Simulation summary

Calculations on Li₃Zn₂SbO₆ in C2/m, no. 12 with r2SCAN+rVV10 yield a rigidity modulus of 65 GPa and a Young's modulus E of 165 GPa.

Calculations on the Ta-W compound Ta₄W₃ in I4/mmm, no. 139 with r²SCAN yield a rigidity modulus of 76 GPa and a Young's modulus E of 206 GPa.

With r²SCAN, we obtain for Bi₇Zn₁₆AlV₈O₄₈ in P1, no. 1 a rigidity modulus of 33 GPa and a Young's modulus E of 86 GPa.

Calculations on the strontium cerium oxide Sr₂CeO₄ in Pbam, no. 55 with r2SCAN+rVV10 yield a rigidity modulus of 51 GPa and a Young's modulus E of 132 GPa.

With r²SCAN, we obtain for the bismuth indium telluride BiIn₂Te₃ in Immm, no. 71 a rigidity modulus of 18 GPa and a Young's modulus E of 46 GPa.

With r²SCAN, we obtain for CrAu5 in Cmmm a rigidity modulus of 30 GPa and a Young's modulus E of 84 GPa.

With r2SCAN+U, we obtain for scheelite SrWO₄ in I4₁/a, no. 88 a rigidity modulus of 36 GPa and a Young's modulus E of 92 GPa.

Calculations on Hg₄CdTe₄Se in I4̄, no. 82 with r2SCAN+rVV10 yield a rigidity modulus of 13 GPa and a Young's modulus E of 36 GPa.

With r2SCAN+U, we obtain for the rubidium tungsten fluoride Rb₂WF₆ in I4/mmm, no. 139 a rigidity modulus of 5 GPa and a Young's modulus E of 13 GPa.

Calculations on CsHg5Cl11 in C2/m with r2SCAN+rVV10 yield a rigidity modulus of 8 GPa and a Young's modulus E of 21 GPa.

With r²SCAN, we obtain for rock-salt DyP a rigidity modulus of 66 GPa and a Young's modulus E of 161 GPa.

With r²SCAN, we obtain for Sr5FeMo4O15 in C2/m a rigidity modulus of 91 GPa and a Young's modulus E of 235 GPa.

Calculations on the tantalum molybdenum nitride TaMoN in P4/nmm, no. 129 with r2SCAN+rVV10 yield a rigidity modulus of 189 GPa and a Young's modulus E of 475 GPa.

Calculations on NiTi4S8 in C2/m with r²SCAN yield a rigidity modulus of 47 GPa and a Young's modulus E of 113 GPa.

Calculations on the Li-Ag-Al compound Li₂Ag₆Al in P4₂/mnm, no. 136 with r²SCAN yield a rigidity modulus of 24 GPa and a Young's modulus E of 66 GPa.

Calculations on Sc4V23FeGe24 in C2 with PBEsol yield a rigidity modulus of 108 GPa and a Young's modulus E of 264 GPa.

Calculations on the Li-Mg-Pt-Al compound LiMgPtAl in F4̄3m, no. 216 with PBEsol yield a rigidity modulus of 51 GPa and a Young's modulus E of 131 GPa.

With r²SCAN, we obtain for Ba2Mg3Si4 in C2/m a rigidity modulus of 42 GPa and a Young's modulus E of 100 GPa.

With r²SCAN, we obtain for the strontium magnesium phosphide SrMg₅P₄ in P3̄m1, no. 164 a rigidity modulus of 35 GPa and a Young's modulus E of 88 GPa.

With r²SCAN, we obtain for SrRh2Al3 in P6/mmm a rigidity modulus of 49 GPa and a Young's modulus E of 129 GPa.

Calculations on Y2Ni2Ga in Immm with r²SCAN yield a rigidity modulus of 37 GPa and a Young's modulus E of 98 GPa.

Calculations on the calcium palladium phosphide Ca₃Pd₄P₄ in Immm, no. 71 with r²SCAN yield a rigidity modulus of 56 GPa and a Young's modulus E of 143 GPa.

With r2SCAN+rVV10, we obtain for ZnGa₉As₉S in R3m, no. 160 a rigidity modulus of 46 GPa and a Young's modulus E of 115 GPa.

With r2SCAN+rVV10, we obtain for Bi₃SeBr₇ in P3m1, no. 156 a rigidity modulus of 8 GPa and a Young's modulus E of 21 GPa.

With r²SCAN, we obtain for Sr4Hf3O10 in I4/mmm a rigidity modulus of 91 GPa and a Young's modulus E of 228 GPa.

With r2SCAN+rVV10, we obtain for the Hg-Cd compound HgCd₂ in I4/mmm, no. 139 a rigidity modulus of 14 GPa and a Young's modulus E of 39 GPa.

Calculations on half-Heusler LiMgP in F-43m with r²SCAN yield a rigidity modulus of 47 GPa and a Young's modulus E of 110 GPa.

Calculations on TlBiS2 in R-3m with r²SCAN yield a rigidity modulus of 24 GPa and a Young's modulus E of 61 GPa.

Calculations on elpasolite Rb₂NaFeF₆ with r2SCAN+U yield a rigidity modulus of 28 GPa and a Young's modulus E of 71 GPa.

With r²SCAN, we obtain for the Ni-In compound Ni₂In₃ in P3̄m1, no. 164 a rigidity modulus of 55 GPa and a Young's modulus E of 142 GPa.

Calculations on the La-Au-Bi compound LaAuBi₂ in P4/nmm, no. 129 with r2SCAN+rVV10 yield a rigidity modulus of 25 GPa and a Young's modulus E of 67 GPa.

With r²SCAN, we obtain for the potassium zinc oxide K₂Zn₂O₃ in P2₁/c, no. 14 a rigidity modulus of 32 GPa and a Young's modulus E of 84 GPa.